First-principles data

Sc₃Si₅ (202̄1) (P6̄2m, #189) by PBEsol => surface energy σ 1.34 J/m^2
ScTiO (P3m1), (01-11) surface by r2SCAN => surface energy σ 1.21 J/m^2
GdCrTeO6 (P-31c), (10-13) surface by r²SCAN+U (remark: may be polar) => surface energy σ 1.34 J/m^2
MgZr8 (Cmcm), (221) surface by PBEsol => surface energy σ 1.72 J/m^2
NbKO₃ (031) (Amm2, #38) by r2SCAN => surface energy σ 0.96 J/m^2
Sn₂GaFe₃ (101̄0) (P6/mmm, #191) by r2SCAN => surface energy σ 1.26 J/m^2
TiVIr2 (Cmcm), (111) surface by r2SCAN => surface energy σ 2.73 J/m^2
PdCa₃P₂ (001) (Pnma, #62) by r2SCAN => surface energy σ 1.01 J/m^2
KDyZnSe3 (Cmcm), (010) surface by r²SCAN+rVV10 => surface energy σ 0.36 J/m^2
ErVO4 (I41/amd), (310) surface by r2SCAN => surface energy σ 0.83 J/m^2
MgH₂ (121) (Pbca, #61) by r2SCAN => surface energy σ 0.46 J/m^2
gamma-InSe (R3m), (0001) surface by r²SCAN+rVV10 => surface energy σ 0.13 J/m^2
AlZr₂N (202̄1) (P6₃/mmc, #194) by PBEsol => surface energy σ 1.86 J/m^2
TiGeO₄ (100) (P4̄2₁m, #113) by r²SCAN+rVV10 => surface energy σ 1.23 J/m^2
ordered MgSe₀.₅S₀.₅ (112) (P4̄m2, #115) by r2SCAN => surface energy σ 0.60 J/m^2
AlFe₅Mn₂ (011̄2) (R3̄m, #166) by r2SCAN => surface energy σ 2.07 J/m^2